DFT results

Q: What does r2SCAN+U give for Ni3SiO5 (R-3m, rhombohedral) (remark: the magnetic order is undecided)?
A: The magnetic polarization J is 0.21 T and the energetic preference for ferromagnetism over the lowest-lying alternative ordering is -51 meV per magnetic atom.

Task: estimate the r2SCAN result for Co4Ni4Pd intermetallic (I4/mmm, tetragonal).
Answer: magnetic polarization J 1.22 T, magnitude of the spin polarisation P at the Fermi energy 71 % and energetic preference for ferromagnetism over the lowest-lying alternative ordering 101.8 meV per magnetic atom

Q: What does r2SCAN+U give for Gd2Ni2O5 (Pmc21) (remark: the magnetic order is undecided)?
A: The magnetic polarization J is 0.00 T and the energetic preference for ferromagnetism over the lowest-lying alternative ordering is -42 meV per magnetic atom.

Q: What does r2SCAN give for Fe4Rh3Pd intermetallic (Im-3m, cubic)?
A: The magnetic polarization J is 1.76 T.

Q: What does r2SCAN give for the calcium ruthenium oxide Ca3RuO5 (P2_1/c, monoclinic)?
A: The magnetic polarization J is 0.00 T and the energetic preference for ferromagnetism over the lowest-lying alternative ordering is -2 meV per magnetic atom.

Task: estimate the r2SCAN+U result for the barium nickel titanium oxide BaNi2TiO6 (Cm, monoclinic) (remark: the magnetic order is undecided).
Answer: magnetic polarization J 0.00 T and energetic preference for ferromagnetism over the lowest-lying alternative ordering -47 meV per magnetic atom

Task: estimate the r2SCAN+U result for the dysprosium vanadium oxide DyVO3 (Pnma, orthorhombic) (remark: 4f moments left out).
Answer: magnetic polarization J 0.00 T

Task: estimate the r2SCAN result for Cd3InCr8AsSe3S12 (Pm).
Answer: magnetic polarization J 0.49 T and energetic preference for ferromagnetism over the lowest-lying alternative ordering 6 meV per magnetic atom

Task: estimate the r2SCAN+U result for the nickel chromium oxide Ni3Cr2O6 (C2/m, monoclinic).
Answer: magnetic polarization J 0.00 T and energetic preference for ferromagnetism over the lowest-lying alternative ordering -4 meV per magnetic atom

Q: What does r2SCAN-L give for the hafnium palladium germanide Hf3Pd4Ge (Im-3m, cubic)?
A: The magnetic polarization J is 0.00 T and the magnitude of the spin polarisation P at the Fermi energy is 0.00 %.

Task: estimate the r2SCAN result for the silver hafnium iridium oxide Ag2HfIrO5 (C2/m, monoclinic).
Answer: magnetic polarization J 0.00 T and energetic preference for ferromagnetism over the lowest-lying alternative ordering -2 meV per magnetic atom

Task: estimate the r2SCAN result for the lithium niobium oxide Li4NbO5 (P-1, triclinic).
Answer: magnetic polarization J 0.00 T and energetic preference for ferromagnetism over the lowest-lying alternative ordering -1 meV per magnetic atom

Task: estimate the r2SCAN result for YZrIrO6 (P21/c).
Answer: magnetic polarization J 0.00 T and energetic preference for ferromagnetism over the lowest-lying alternative ordering -42 meV per magnetic atom

Q: What does r2SCAN+U give for the iron vanadium oxide Fe11V8O30 (P-1, triclinic)?
A: The magnetic polarization J is 0.60 T and the energetic preference for ferromagnetism over the lowest-lying alternative ordering is -65 meV per magnetic atom.

Q: What does r2SCAN+U give for the nickel gold zirconium oxide NiAu2ZrO4 (Pm, monoclinic) (remark: the magnetic order is undecided)?
A: The magnetic polarization J is 0.15 T and the magnitude of the spin polarisation P at the Fermi energy is 41 %.

Task: estimate the r2SCAN result for MnFe5B3 (Cmcm).
Answer: magnetic polarization J 1.95 T, magnitude of the spin polarisation P at the Fermi energy 2 % and energetic preference for ferromagnetism over the lowest-lying alternative ordering 26 meV per magnetic atom

Q: What does r2SCAN give for VTaLaBaO6 (F-43m, cubic)?
A: The magnetic polarization J is 0.00 T.

Task: estimate the r2SCAN+rVV10 result for the silver bismuth telluride AgBi2Te4 (R3, rhombohedral) (remark: the magnetic order is undecided).
Answer: magnetic polarization J 0.00 T

Task: estimate the r2SCAN result for the indium iridium oxide In2IrO5 (Cc, monoclinic) (remark: the magnetic order is undecided).
Answer: magnetic polarization J 0.04 T, magnitude of the spin polarisation P at the Fermi energy 5 % and energetic preference for ferromagnetism over the lowest-lying alternative ordering 3 meV per magnetic atom

Q: What does HSE06 give for Rb2ThIrO6 (Fm-3m)?
A: The magnetic polarization J is 0.00 T.

Q: What does r2SCAN give for Ba2TaMoO6 (Fm-3m)?
A: The magnetic polarization J is 0.00 T.

Task: estimate the r2SCAN+U result for the copper iron oxide Cu3FeO6 (Ibca, orthorhombic) (remark: the magnetic order is undecided).
Answer: magnetic polarization J 0.12 T, magnitude of the spin polarisation P at the Fermi energy 100 % and energetic preference for ferromagnetism over the lowest-lying alternative ordering -79 meV per magnetic atom

Q: What does r2SCAN+U give for the silver chromium vanadium oxide AgCrVO4 (Pmma, orthorhombic) (remark: the magnetic order is undecided)?
A: The magnetic polarization J is 0.57 T.

Q: What does r2SCAN give for Ir5Ni5Ba6Rb4O30 (R-3m, rhombohedral) (remark: the magnetic order is undecided)?
A: The magnetic polarization J is 0.24 T and the magnitude of the spin polarisation P at the Fermi energy is 15 %.